Relaxed structures from a DFT study of N on P's site in InAl3P4 (P-43m)

They can include metastable forms and reference structures, such as a clean host or a free molecule. Learned potentials proposed many of the starting structures, and made any amorphous part.

A periodic cell (Al18In6NP23), relaxed in r2SCAN with forces of up to 0.10 eV/Å left:
48
Lattice="-5.5794 -5.5794 5.5794 -5.5794 5.5794 5.5794 -5.5794 0 -11.1589" pbc="T T T"
P -6.987 -1.408 -9.697
Al -8.353 -0.043 -8.293
P -6.949 1.466 -7.095
P -9.685 -1.547 -6.939
In -5.622 -0.056 -5.574
Al -8.326 2.796 -5.607
In -11.015 -5.445 -5.432
Al -8.571 -3.006 -5.335
N -9.672 -4.104 -4.098
P -12.519 -1.542 -4.106
P -7.1 -1.524 -4.123
P -9.707 1.463 -4.132
Al -10.91 -3.007 -2.995
Al -13.891 -0.041 -2.794
Al -8.37 -0.004 -2.797
Al -2.782 0.017 -2.764
Al -11.182 2.794 -2.752
P -7.09 -4.122 -1.524
P -9.692 -1.528 -1.527
P -4.13 -1.448 -1.453
P -7.039 1.468 -1.464
P -9.697 4.219 -1.549
P -15.278 -1.404 -1.408
P -12.691 1.469 -1.391
In -11.165 -0.055 -0.075
Al -8.379 2.85 -0.055
Al -8.371 -2.802 -0.008
In -5.579 0.025 0.017
P -9.714 1.458 1.384
P -7.041 4.152 1.444
P -9.738 -4.123 1.462
P -7.024 -1.473 1.456
P -12.691 -1.366 1.454
P -4.109 1.45 1.514
Al -14.147 0.244 2.577
Al -5.551 -2.803 2.801
Al -11.201 -2.737 2.777
Al -8.375 0.012 2.756
Al -11.159 2.784 2.775
Al -5.584 2.829 2.807
P -9.696 -1.453 4.117
P -7.039 1.464 4.11
P -6.983 -4.129 4.18
In -11.183 0.021 5.53
Al -8.358 -2.789 5.602
In -5.59 -0.004 5.566
Al -8.343 2.819 5.576
P -9.671 1.438 7.016

A periodic cell (Al18In6NP23, charge +2), relaxed in r2SCAN with forces of up to 0.19 eV/Å left:
48
Lattice="-5.5794 -5.5794 5.5794 -5.5794 5.5794 5.5794 -5.5794 0 -11.1589" pbc="T T T"
P -6.161 -0.579 -9.162
Al -8.277 0.234 -8.302
P -7.08 1.542 -6.802
Al -8.048 -2.476 -6.011
In -11.106 -0.038 -5.563
In -5.59 -0.003 -5.479
Al -8.388 2.893 -5.46
P -12.473 -1.616 -4.159
P -7.139 -1.511 -4.126
P -9.717 1.481 -4.117
N -10.441 -4.851 -3.485
Al -11.144 -3.168 -2.783
Al -8.448 -0.017 -2.773
Al -2.792 0.018 -2.835
Al -5.679 2.858 -2.78
Al -10.955 2.88 -2.688
P -9.776 -1.576 -1.551
P -4.192 -1.456 -1.563
P -12.543 1.456 -1.61
P -7.198 -4.134 -1.533
P -15.173 -1.426 -1.503
P -7.06 1.426 -1.464
P -9.629 4.079 -1.21
Al -8.424 -2.788 -0.027
In -11.197 -0.079 -0.047
In -5.572 0.003 -0.019
Al -8.3 2.707 0.108
P -7.04 -1.466 1.38
P -9.735 1.378 1.441
P -4.082 1.476 1.4
P -9.75 -4.066 1.501
P -12.762 -1.29 1.54
P -7.003 4.125 1.49
Al -5.55 -2.769 2.655
Al -8.376 -0.06 2.74
Al -11.245 2.701 2.723
Al -14.339 0.043 2.829
Al -5.512 2.815 2.761
P -7.016 -4.043 4.035
P -4.094 -1.376 3.951
P -9.719 -1.449 4.104
P -6.951 1.386 4.051
Al -8.662 2.456 5.16
Al -8.358 -2.755 5.533
In -11.274 -0.022 5.47
P -9.678 1.404 6.952
Al -8.252 -0.071 8.227
In -11.109 0.063 10.907

A periodic cell (Al18In6NP23, charge -2), relaxed in r2SCAN with forces of up to 0.34 eV/Å left:
48
Lattice="-5.5794 -5.5794 5.5794 -5.5794 5.5794 5.5794 -5.5794 0 -11.1589" pbc="T T T"
Al -8.339 -0.041 -8.342
P -6.908 1.472 -7.129
P -9.684 -1.491 -6.975
Al -8.32 2.796 -5.653
In -5.543 -0.011 -5.593
Al -8.556 -2.833 -5.305
P -12.541 -1.477 -4.111
P -7.034 -1.415 -4.127
P -9.716 1.484 -4.136
N -9.577 -3.729 -4.005
Al -10.872 -2.835 -2.976
Al -5.625 -2.801 -2.802
Al -8.365 0.038 -2.79
Al -11.242 2.801 -2.752
Al -2.715 0.021 -2.713
P -7.162 -4.17 -1.594
P -9.704 4.185 -1.553
P -4.14 -1.472 -1.479
P -9.68 -1.427 -1.452
P -12.738 1.471 -1.363
P -7.028 1.483 -1.442
Al -8.347 -2.807 -0.028
In -11.208 -0.028 -0.021
In -5.575 -0.017 -0.001
Al -8.42 2.837 -0.044
In -16.331 -0.133 0.399
P -9.73 1.454 1.428
P -7.061 4.125 1.436
P -9.665 -4.123 1.482
P -7.015 -1.497 1.475
P -12.695 -1.401 1.464
P -4.112 1.419 1.458
Al -14.356 0.241 2.372
Al -5.59 2.781 2.748
Al -11.179 -2.75 2.758
Al -8.383 -0.011 2.766
Al -5.565 -2.85 2.857
P -4.129 4.067 4.044
P -9.676 -1.487 4.13
P -7.057 1.454 4.096
P -6.865 -4.25 4.296
In -11.239 -0.005 5.484
Al -8.293 -2.836 5.592
In -5.585 0.009 5.559
Al -8.416 2.766 5.571
P -9.749 1.392 6.999
P -7.115 4.072 7.017
Al -8.368 -0.043 8.363

A periodic cell (Al18In6NP23, charge -1, atomic moments summing to 0.3 μB), relaxed in r2SCAN with forces of up to 0.16 eV/Å left:
48
Lattice="-5.5794 -5.5794 5.5794 -5.5794 5.5794 5.5794 -5.5794 0 -11.1589" pbc="T T T"
P -7.026 -1.417 -9.706
Al -8.361 -0.039 -8.305
P -6.955 1.471 -7.093
P -9.681 -1.535 -6.951
In -5.611 -0.037 -5.575
Al -8.34 2.801 -5.615
In -10.981 -5.469 -5.394
Al -8.575 -2.978 -5.317
N -9.652 -4.05 -4.067
P -12.535 -1.523 -4.099
P -7.086 -1.501 -4.126
P -9.707 1.458 -4.122
Al -10.903 -2.973 -2.986
Al -5.597 -2.794 -2.795
Al -13.91 -0.04 -2.787
Al -8.371 -0.002 -2.789
Al -2.774 0.025 -2.758
Al -11.202 2.804 -2.759
P -7.098 -4.132 -1.521
P -9.699 -1.507 -1.503
P -4.129 -1.448 -1.458
P -7.047 1.475 -1.455
P -9.705 4.208 -1.542
P -15.295 -1.418 -1.434
P -12.696 1.475 -1.386
In -11.177 -0.043 -0.057
Al -8.365 -2.797 -0.007
In -5.581 0.019 0.008
Al -8.395 2.842 -0.044
P -9.726 1.465 1.411
P -7.048 4.146 1.449
P -9.724 -4.111 1.463
P -7.027 -1.462 1.469
P -12.699 -1.374 1.457
P -4.126 1.447 1.496
Al -14.169 0.247 2.569
Al -5.565 -2.804 2.818
Al -11.203 -2.742 2.775
Al -8.381 0.02 2.772
Al -5.591 2.823 2.804
P -9.697 -1.456 4.124
P -7.044 1.463 4.121
P -6.976 -4.154 4.2
In -11.187 0.016 5.539
Al -8.351 -2.792 5.604
In -5.588 -0.017 5.568
Al -8.363 2.816 5.581
P -9.693 1.436 7.024

A periodic cell (Al18In6NP23, charge +1, atomic moments summing to 0.3 μB), relaxed in r2SCAN with forces of up to 0.42 eV/Å left:
48
Lattice="-5.5794 -5.5794 5.5794 -5.5794 5.5794 5.5794 -5.5794 0 -11.1589" pbc="T T T"
P -6.144 -0.559 -9.203
Al -8.266 0.191 -8.343
P -7.106 1.522 -6.82
Al -8.055 -2.489 -5.998
In -11.13 -0.018 -5.606
In -5.597 -0.009 -5.504
Al -8.407 2.876 -5.479
P -12.481 -1.601 -4.171
P -7.129 -1.506 -4.117
P -9.734 1.475 -4.122
N -10.4 -4.808 -3.441
Al -11.146 -3.158 -2.768
Al -8.456 -0.015 -2.773
Al -2.825 -0.001 -2.836
Al -5.682 2.848 -2.786
Al -11 2.892 -2.732
P -12.555 1.445 -1.611
P -7.179 -4.14 -1.518
P -9.771 -1.569 -1.532
P -15.186 -1.453 -1.542
P -4.146 -1.498 -1.536
P -7.061 1.421 -1.46
P -9.649 4.053 -1.23
In -5.553 -0.027 -0.054
Al -8.408 -2.788 -0.02
In -11.197 -0.067 -0.038
Al -8.322 2.703 0.103
P -7.036 -1.454 1.39
P -4.087 1.451 1.389
P -9.762 -4.076 1.48
P -12.771 -1.306 1.523
P -9.739 1.378 1.453
P -7.016 4.115 1.479
Al -5.542 -2.79 2.64
Al -5.54 2.769 2.75
Al -14.332 0.046 2.846
Al -8.373 -0.042 2.762
Al -11.224 2.713 2.754
P -7.037 -4.052 4.01
P -4.095 -1.389 3.952
P -9.724 -1.459 4.098
P -7.002 1.418 4.07
Al -8.362 -2.768 5.532
In -11.24 -0.019 5.49
Al -8.364 2.763 5.459
P -9.676 1.421 6.914
Al -8.289 -0.053 8.206
In -11.209 -0.047 10.839

A periodic cell (Al36In12NP47), relaxed in r2SCAN:
96
Lattice="5.5794 11.1589 5.5794 5.5794 5.5794 -11.1589 -5.5794 11.1589 -5.5794" pbc="T T T"
Al 0.004 13.956 -13.947
P 1.453 15.363 -12.693
Al 2.805 8.363 -11.155
Al 2.766 13.986 -11.199
In -0.022 16.715 -11.159
Al 2.792 19.517 -11.17
P 4.217 9.615 -9.708
P 1.454 12.604 -9.702
P -1.469 15.258 -9.694
P 4.117 15.276 -9.715
P 1.451 18.178 -9.714
P 4.128 20.847 -9.712
Al 5.829 8.159 -8.574
Al 2.813 5.569 -8.368
Al 2.835 11.103 -8.395
Al 5.582 13.939 -8.381
Al 2.772 16.719 -8.374
Al -0.002 19.507 -8.377
Al 5.576 19.511 -8.367
Al 2.79 22.299 -8.377
Al -2.787 11.148 -8.347
Al -0.039 13.92 -8.321
P 4.212 7.033 -7.123
P 7.041 9.629 -7.098
P 4.119 12.603 -7.058
P 1.467 9.679 -7.05
P -1.541 12.614 -6.951
P 1.437 15.271 -7.02
P 7.033 15.278 -7.037
P 4.104 18.182 -7.041
P 7.036 20.846 -7.032
P 1.445 20.851 -7.037
P 4.119 23.77 -7.049
Al 2.841 8.339 -5.622
Al -2.785 8.377 -5.576
In 0.001 11.137 -5.604
In 5.594 11.122 -5.638
Al 2.782 13.926 -5.583
Al 8.396 13.964 -5.591
In -0.056 16.701 -5.567
In 5.58 16.741 -5.582
Al 2.77 19.51 -5.576
In 5.57 22.308 -5.582
Al 2.783 25.092 -5.584
In -5.44 11.302 -5.443
Al -2.993 13.738 -5.333
P 7.052 12.6 -4.152
P 1.459 7.025 -4.129
P 4.141 9.692 -4.147
P -1.531 9.785 -4.127
N -4.086 12.638 -4.089
P 1.447 12.597 -4.129
P -1.517 15.209 -4.12
P 4.124 15.271 -4.139
P 9.758 15.323 -4.14
P 1.429 18.178 -4.107
P 7.048 18.185 -4.119
P 4.11 20.851 -4.121
Al -2.992 11.391 -2.994
Al 0.004 2.783 -2.777
Al -0.039 8.404 -2.815
Al 2.788 11.139 -2.809
Al -0.01 13.938 -2.79
Al 5.584 13.931 -2.81
Al -2.791 16.714 -2.792
Al 2.784 16.718 -2.791
Al -0.01 19.545 -2.767
Al 5.577 19.513 -2.798
Al 2.765 5.525 -2.746
P -1.476 7.043 -1.476
P 4.104 7.023 -1.462
P 1.445 9.698 -1.467
P -1.519 12.612 -1.521
P 4.121 12.602 -1.476
P 1.448 15.268 -1.453
P 7.04 15.271 -1.471
P -1.463 18.186 -1.466
P 4.11 18.191 -1.462
P 1.454 4.033 -1.367
P 1.442 20.9 -1.403
In -0.019 5.58 -0.024
Al 2.777 8.359 -0.001
In -0.039 11.157 -0.041
In 5.58 11.161 -0.002
Al 2.793 13.932 -0.005
In 0 16.738 -0.001
In 5.578 16.729 -0.012
P 4.122 9.698 1.448
P 1.452 7.018 1.45
P 1.453 12.598 1.45
P 7.042 12.606 1.468
P 4.128 15.268 1.453
P 1.459 18.195 1.457
Al 2.806 11.144 2.803
Al 2.784 16.722 2.782
P 4.162 12.604 4.161

A periodic cell (Al18In6NP23), relaxed in HSE06:
48
Lattice="-5.5794 -5.5794 5.5794 -5.5794 5.5794 5.5794 -5.5794 0 -11.1589" pbc="T T T"
P -6.992 -1.407 -9.696
Al -8.358 -0.037 -8.301
P -6.952 1.458 -7.092
P -9.686 -1.544 -6.944
In -5.616 -0.049 -5.571
Al -8.33 2.794 -5.607
In -11.012 -5.449 -5.433
Al -8.568 -3.006 -5.337
N -9.674 -4.102 -4.1
P -12.521 -1.535 -4.114
P -7.096 -1.52 -4.125
P -9.705 1.46 -4.128
Al -10.913 -3.004 -2.994
Al -13.894 -0.037 -2.795
Al -8.368 -0.006 -2.795
Al -2.779 0.019 -2.766
Al -11.184 2.795 -2.755
P -7.091 -4.125 -1.523
P -9.693 -1.524 -1.524
P -4.126 -1.449 -1.458
P -7.04 1.469 -1.463
P -9.702 4.214 -1.542
P -15.275 -1.405 -1.412
P -12.683 1.459 -1.391
In -11.161 -0.054 -0.067
Al -8.37 -2.8 -0.01
In -5.58 0.016 0.008
Al -8.378 2.847 -0.05
P -12.691 -1.369 1.448
P -9.711 1.459 1.393
P -7.038 4.152 1.445
P -9.734 -4.121 1.463
P -7.027 -1.468 1.456
P -4.12 1.448 1.502
Al -14.151 0.244 2.577
Al -5.555 -2.8 2.801
Al -11.201 -2.739 2.776
Al -8.372 0.015 2.764
Al -11.163 2.785 2.777
Al -5.584 2.826 2.808
P -9.698 -1.453 4.117
P -7.035 1.463 4.119
P -6.98 -4.13 4.182
In -11.18 0.018 5.531
Al -8.357 -2.791 5.599
In -5.581 -0.006 5.568
Al -8.347 2.817 5.577
P -9.678 1.439 7.016

A periodic cell (Al18In6NP23, charge -1, net moment 1 μB), relaxed in HSE06 with forces of up to 0.13 eV/Å left:
48
Lattice="-5.5794 -5.5794 5.5794 -5.5794 5.5794 5.5794 -5.5794 0 -11.1589" pbc="T T T"
P -7.011 -1.428 -9.706
Al -8.352 -0.05 -8.31
P -6.963 1.482 -7.11
P -9.678 -1.538 -6.95
In -5.622 -0.027 -5.587
Al -8.328 2.806 -5.609
In -10.975 -5.479 -5.395
Al -8.575 -2.971 -5.312
N -9.656 -4.05 -4.072
P -12.543 -1.534 -4.09
P -7.082 -1.492 -4.123
P -9.72 1.469 -4.135
Al -10.898 -2.97 -2.987
Al -13.914 -0.045 -2.784
Al -8.386 0.004 -2.8
Al -2.771 0.025 -2.748
Al -11.196 2.805 -2.743
P -7.098 -4.143 -1.519
P -9.702 -1.499 -1.497
P -4.143 -1.447 -1.459
P -7.045 1.46 -1.455
P -9.698 4.217 -1.535
P -15.294 -1.429 -1.43
P -12.712 1.484 -1.39
In -11.189 -0.033 -0.065
Al -8.371 -2.804 -0.01
In -5.57 0.027 0.023
Al -8.399 2.83 -0.047
P -9.728 1.451 1.409
P -7.061 4.149 1.439
P -9.726 -4.125 1.462
P -7.031 -1.464 1.461
P -12.688 -1.37 1.466
P -4.109 1.458 1.512
Al -14.172 0.248 2.562
Al -11.201 -2.753 2.775
Al -5.564 -2.799 2.816
Al -8.371 0.023 2.776
Al -11.18 2.777 2.781
Al -5.596 2.832 2.797
P -9.699 -1.453 4.116
P -7.033 1.468 4.128
P -6.966 -4.151 4.203
In -11.181 0.018 5.545
Al -8.352 -2.79 5.598
In -5.592 -0.03 5.575
Al -8.363 2.822 5.578
P -9.686 1.442 7.028

A periodic cell (Al18In6NP23, charge +2), relaxed in HSE06 with forces of up to 0.22 eV/Å left:
48
Lattice="-5.5794 -5.5794 5.5794 -5.5794 5.5794 5.5794 -5.5794 0 -11.1589" pbc="T T T"
P -6.151 -0.569 -9.151
Al -8.275 0.238 -8.298
P -7.083 1.548 -6.797
Al -8.037 -2.468 -6.014
In -11.115 -0.038 -5.558
In -5.59 -0.004 -5.487
Al -8.384 2.901 -5.447
P -12.472 -1.622 -4.153
P -7.135 -1.504 -4.118
P -9.72 1.481 -4.117
N -10.44 -4.85 -3.48
Al -11.144 -3.169 -2.776
Al -8.451 -0.013 -2.769
Al -2.79 0.024 -2.842
Al -5.677 2.854 -2.788
Al -10.954 2.881 -2.685
P -4.192 -1.448 -1.568
P -12.542 1.449 -1.613
P -7.197 -4.138 -1.537
P -9.778 -1.575 -1.549
P -15.167 -1.435 -1.506
P -7.056 1.427 -1.467
P -9.625 4.076 -1.207
Al -8.419 -2.789 -0.031
In -11.194 -0.077 -0.049
In -5.573 0.003 -0.019
Al -8.303 2.696 0.111
P -7.039 -1.468 1.384
P -9.74 1.37 1.445
P -4.08 1.473 1.397
P -9.75 -4.069 1.49
P -12.749 -1.278 1.545
P -7.005 4.126 1.481
Al -5.549 -2.77 2.659
Al -8.377 -0.064 2.743
Al -11.245 2.698 2.724
Al -5.509 2.818 2.749
Al -14.34 0.041 2.83
P -7.019 -4.041 4.039
P -4.099 -1.369 3.959
P -6.943 1.386 4.042
P -9.731 -1.448 4.105
Al -8.674 2.442 5.145
Al -8.361 -2.748 5.534
In -11.272 -0.012 5.473
P -9.681 1.405 6.953
Al -8.255 -0.072 8.22
In -11.122 0.042 10.9

A periodic cell (Al18In6NP23, charge -2), relaxed in HSE06 with forces of up to 0.13 eV/Å left:
48
Lattice="-5.5794 -5.5794 5.5794 -5.5794 5.5794 5.5794 -5.5794 0 -11.1589" pbc="T T T"
Al -8.331 -0.037 -8.341
P -6.897 1.471 -7.133
P -9.684 -1.484 -6.975
Al -8.309 2.793 -5.655
In -5.537 -0.007 -5.596
Al -8.556 -2.819 -5.293
In -10.756 5.386 -5.186
P -12.54 -1.473 -4.113
P -7.027 -1.401 -4.126
P -9.719 1.492 -4.139
N -9.554 -3.668 -3.981
Al -10.861 -2.819 -2.974
Al -5.633 -2.798 -2.794
Al -8.366 0.045 -2.788
Al -2.714 0.025 -2.711
Al -11.246 2.792 -2.738
P -7.165 -4.178 -1.598
P -9.705 4.182 -1.553
P -4.141 -1.47 -1.477
P -9.68 -1.414 -1.439
P -12.748 1.468 -1.351
P -7.024 1.483 -1.438
Al -8.337 -2.807 -0.035
In -11.213 -0.021 -0.012
In -5.576 -0.021 -0.001
Al -8.424 2.841 -0.043
P -9.735 1.457 1.427
P -7.062 4.131 1.433
P -9.665 -4.122 1.477
P -7.009 -1.497 1.476
P -12.692 -1.403 1.467
P -4.106 1.412 1.451
Al -14.41 0.238 2.319
Al -5.591 2.77 2.734
Al -11.175 -2.749 2.757
Al -8.384 -0.013 2.762
Al -5.566 -2.856 2.864
P -4.128 4.048 4.034
P -9.677 -1.483 4.131
P -7.054 1.449 4.095
P -6.856 -4.261 4.306
In -11.245 0 5.478
Al -8.287 -2.839 5.587
In -5.582 0.014 5.561
Al -8.423 2.755 5.571
P -9.755 1.385 7.001
P -7.121 4.053 7.021
Al -8.369 -0.041 8.368

A periodic cell (Al18In6NP23, charge +1, net moment 1 μB), relaxed in HSE06 with forces of up to 0.17 eV/Å left:
48
Lattice="-5.5794 -5.5794 5.5794 -5.5794 5.5794 5.5794 -5.5794 0 -11.1589" pbc="T T T"
P -6.011 -0.426 -9.124
Al -8.231 0.226 -8.321
P -7.139 1.575 -6.777
Al -8.067 -2.487 -5.997
In -11.127 -0.034 -5.577
In -5.637 -0.001 -5.509
Al -8.457 2.932 -5.455
P -12.483 -1.618 -4.15
P -7.158 -1.513 -4.114
P -9.76 1.5 -4.11
N -10.391 -4.788 -3.21
Al -2.834 0.045 -2.905
Al -8.465 0.007 -2.776
Al -5.695 2.864 -2.792
Al -11.138 -3.135 -2.707
Al -10.971 2.936 -2.686
P -4.175 -1.465 -1.623
P -12.547 1.462 -1.613
P -7.153 -4.126 -1.494
P -9.777 -1.532 -1.516
P -7.054 1.418 -1.461
P -9.628 4.057 -1.163
In -5.555 -0.05 -0.065
Al -8.41 -2.772 -0.023
In -11.217 -0.053 -0.029
Al -8.285 2.692 0.132
P -4.047 1.412 1.34
P -9.795 -4.049 1.445
P -7.009 -1.488 1.394
P -9.728 1.358 1.455
P -6.971 4.129 1.475
P -12.791 -1.269 1.553
Al -5.493 -2.821 2.648
Al -8.363 -0.08 2.748
Al -11.23 2.699 2.724
Al -5.467 2.744 2.701
Al -14.322 0.071 2.923
P -7.025 -4.096 3.981
P -4.088 -1.367 3.951
P -6.938 1.366 4.001
P -9.716 -1.468 4.102
In -6.099 5.075 5.165
Al -8.343 2.761 5.253
Al -8.327 -2.792 5.502
In -11.193 0.014 5.497
P -9.583 1.485 6.866
Al -8.297 -0.039 8.207
P -9.652 -1.439 9.614

A periodic cell (Al18In6NP23), relaxed in DD-RSH-CAM:
48
Lattice="-5.5794 -5.5794 5.5794 -5.5794 5.5794 5.5794 -5.5794 0 -11.1589" pbc="T T T"
P -6.993 -1.407 -9.695
Al -8.357 -0.038 -8.299
P -6.952 1.461 -7.095
P -9.683 -1.549 -6.944
In -5.616 -0.051 -5.572
Al -8.329 2.795 -5.608
In -11.008 -5.446 -5.43
Al -8.571 -3.008 -5.332
N -9.673 -4.101 -4.099
P -12.521 -1.538 -4.111
P -7.099 -1.522 -4.123
P -9.703 1.463 -4.126
Al -10.909 -3.007 -2.997
Al -13.893 -0.038 -2.794
Al -8.368 -0.006 -2.795
Al -2.78 0.02 -2.765
Al -11.185 2.796 -2.754
P -7.094 -4.123 -1.525
P -9.691 -1.528 -1.528
P -4.124 -1.452 -1.461
P -7.043 1.472 -1.465
P -9.699 4.214 -1.548
P -15.273 -1.407 -1.414
P -12.687 1.462 -1.39
In -11.161 -0.055 -0.069
Al -8.378 2.849 -0.051
Al -8.37 -2.8 -0.01
In -5.58 0.016 0.007
P -9.71 1.461 1.393
P -7.041 4.152 1.448
P -9.733 -4.118 1.465
P -7.029 -1.47 1.458
P -12.696 -1.368 1.451
P -4.117 1.45 1.505
Al -14.154 0.248 2.575
Al -5.555 -2.801 2.802
Al -11.202 -2.737 2.776
Al -8.372 0.015 2.763
Al -11.164 2.784 2.776
Al -5.584 2.826 2.808
P -9.694 -1.456 4.114
P -7.037 1.465 4.117
P -6.981 -4.13 4.182
In -11.18 0.017 5.53
Al -8.357 -2.791 5.6
In -5.581 -0.007 5.567
Al -8.347 2.818 5.577
P -9.675 1.441 7.019

A periodic cell (Al18In6NP23, charge -1, net moment 1 μB), relaxed in DD-RSH-CAM with forces of up to 0.14 eV/Å left:
48
Lattice="-5.5794 -5.5794 5.5794 -5.5794 5.5794 5.5794 -5.5794 0 -11.1589" pbc="T T T"
P -7.01 -1.427 -9.705
Al -8.351 -0.05 -8.308
P -6.964 1.486 -7.112
P -9.674 -1.542 -6.952
In -5.623 -0.029 -5.589
Al -8.327 2.807 -5.608
In -10.974 -5.474 -5.393
Al -8.579 -2.975 -5.308
N -9.657 -4.05 -4.073
P -12.544 -1.537 -4.086
P -7.086 -1.496 -4.122
P -9.718 1.471 -4.133
Al -10.895 -2.974 -2.991
Al -5.602 -2.803 -2.799
Al -13.913 -0.044 -2.782
Al -8.386 0.004 -2.8
Al -2.771 0.026 -2.748
Al -11.195 2.805 -2.742
P -7.101 -4.143 -1.521
P -9.7 -1.504 -1.502
P -4.14 -1.45 -1.462
P -7.048 1.462 -1.457
P -9.693 4.216 -1.539
P -15.292 -1.429 -1.429
P -12.715 1.489 -1.39
In -11.19 -0.035 -0.067
Al -8.371 -2.805 -0.01
In -5.57 0.028 0.023
Al -8.399 2.83 -0.047
P -9.728 1.452 1.41
P -7.063 4.148 1.442
P -9.724 -4.125 1.463
P -7.033 -1.466 1.463
P -12.692 -1.37 1.47
P -4.107 1.46 1.515
Al -14.176 0.251 2.559
Al -11.202 -2.753 2.774
Al -5.564 -2.799 2.817
Al -8.371 0.024 2.776
Al -5.596 2.833 2.798
P -9.696 -1.456 4.113
P -7.035 1.47 4.127
P -6.968 -4.15 4.203
In -11.18 0.018 5.544
Al -8.351 -2.79 5.599
In -5.591 -0.031 5.574
Al -8.362 2.823 5.579
P -9.683 1.445 7.031

A periodic cell (Al18In6NP23, charge +2), relaxed in DD-RSH-CAM with forces of up to 0.31 eV/Å left:
48
Lattice="-5.5794 -5.5794 5.5794 -5.5794 5.5794 5.5794 -5.5794 0 -11.1589" pbc="T T T"
P -6.152 -0.57 -9.143
Al -8.275 0.237 -8.298
P -7.087 1.551 -6.798
Al -8.04 -2.471 -6.016
In -11.114 -0.039 -5.556
In -5.593 -0.005 -5.487
Al -8.384 2.903 -5.445
P -12.472 -1.628 -4.15
P -7.142 -1.51 -4.117
P -9.717 1.484 -4.115
N -10.438 -4.847 -3.478
Al -11.143 -3.175 -2.777
Al -8.452 -0.015 -2.77
Al -2.789 0.025 -2.842
Al -5.678 2.855 -2.788
Al -10.953 2.882 -2.684
P -9.776 -1.581 -1.555
P -4.191 -1.451 -1.573
P -12.544 1.45 -1.618
P -7.201 -4.137 -1.542
P -15.163 -1.435 -1.507
P -7.058 1.428 -1.469
P -9.621 4.073 -1.208
In -11.195 -0.08 -0.052
Al -8.42 -2.789 -0.032
In -5.572 0.002 -0.019
Al -8.302 2.695 0.112
P -7.042 -1.47 1.386
P -9.739 1.37 1.446
P -4.078 1.476 1.399
P -9.749 -4.066 1.492
P -7.008 4.124 1.484
P -12.753 -1.276 1.55
Al -5.549 -2.771 2.658
Al -8.377 -0.064 2.744
Al -11.246 2.697 2.723
Al -14.346 0.042 2.83
Al -5.508 2.82 2.75
P -7.02 -4.038 4.038
P -4.099 -1.371 3.954
P -6.942 1.387 4.04
P -9.729 -1.449 4.103
Al -8.669 2.446 5.145
Al -8.361 -2.748 5.535
In -11.273 -0.01 5.473
P -9.676 1.408 6.954
Al -8.254 -0.074 8.218
In -11.111 0.052 10.905

A periodic cell (Al18In6NP23, charge -2), relaxed in DD-RSH-CAM with forces of up to 0.19 eV/Å left:
48
Lattice="-5.5794 -5.5794 5.5794 -5.5794 5.5794 5.5794 -5.5794 0 -11.1589" pbc="T T T"
Al -8.333 -0.036 -8.336
P -6.905 1.484 -7.136
P -9.681 -1.496 -6.98
Al -8.315 2.804 -5.653
In -5.543 -0.011 -5.602
Al -8.567 -2.832 -5.294
In -10.757 5.432 -5.188
P -12.547 -1.484 -4.105
P -7.035 -1.415 -4.125
P -9.714 1.497 -4.136
N -9.582 -3.718 -4.008
Al -10.864 -2.833 -2.985
Al -5.632 -2.803 -2.793
Al -13.94 -0.036 -2.788
Al -8.368 0.041 -2.791
Al -2.709 0.024 -2.713
Al -11.242 2.804 -2.747
P -7.168 -4.182 -1.598
P -9.692 4.182 -1.561
P -4.134 -1.473 -1.483
P -9.68 -1.428 -1.451
P -12.746 1.486 -1.356
P -7.027 1.485 -1.444
Al -8.34 -2.809 -0.034
In -11.216 -0.025 -0.017
In -5.573 -0.018 0.001
Al -8.425 2.836 -0.044
P -9.732 1.457 1.433
P -7.065 4.122 1.437
P -9.66 -4.125 1.479
P -7.016 -1.499 1.479
P -12.7 -1.405 1.479
P -4.1 1.424 1.459
Al -14.38 0.245 2.346
Al -5.589 2.777 2.744
Al -11.174 -2.753 2.753
Al -8.386 -0.013 2.768
Al -5.57 -2.856 2.862
P -4.129 4.067 4.04
P -9.677 -1.491 4.131
P -7.058 1.454 4.095
P -6.855 -4.264 4.305
In -11.242 -0.001 5.484
Al -8.284 -2.839 5.584
In -5.583 0.008 5.563
Al -8.417 2.763 5.574
P -9.748 1.391 7.008
P -7.115 4.073 7.017

A periodic cell (Al18In6NP23, charge +1, net moment 1 μB), relaxed in DD-RSH-CAM with forces of up to 0.12 eV/Å left:
48
Lattice="-5.5794 -5.5794 5.5794 -5.5794 5.5794 5.5794 -5.5794 0 -11.1589" pbc="T T T"
P -5.997 -0.409 -9.109
Al -8.222 0.23 -8.323
P -7.141 1.583 -6.776
Al -8.074 -2.489 -5.999
In -11.128 -0.037 -5.574
In -5.635 -0.002 -5.509
Al -8.455 2.938 -5.453
P -12.486 -1.621 -4.139
P -7.159 -1.522 -4.111
P -9.758 1.505 -4.108
N -10.385 -4.779 -3.215
Al -2.829 0.051 -2.909
Al -8.465 0.007 -2.78
Al -5.694 2.864 -2.794
Al -11.136 -3.135 -2.704
Al -10.974 2.944 -2.691
P -4.173 -1.461 -1.63
P -12.548 1.468 -1.617
P -7.162 -4.121 -1.501
P -9.772 -1.535 -1.522
P -7.056 1.421 -1.467
P -9.621 4.052 -1.166
In -5.556 -0.05 -0.062
Al -8.409 -2.769 -0.023
In -11.222 -0.058 -0.031
Al -8.282 2.69 0.131
P -4.04 1.414 1.336
P -9.793 -4.046 1.443
P -7.013 -1.492 1.406
P -9.728 1.359 1.451
P -6.967 4.128 1.475
P -12.794 -1.265 1.562
Al -5.495 -2.823 2.657
Al -8.369 -0.079 2.749
Al -11.231 2.696 2.725
Al -5.463 2.743 2.694
Al -14.324 0.074 2.921
P -4.084 -1.363 3.944
P -7.022 -4.105 3.989
P -6.936 1.365 3.995
P -9.717 -1.473 4.102
Al -8.369 2.735 5.243
In -6.107 5.059 5.164
Al -8.319 -2.792 5.5
In -11.193 0.021 5.492
P -9.585 1.481 6.88
Al -8.299 -0.042 8.217
P -9.656 -1.444 9.616
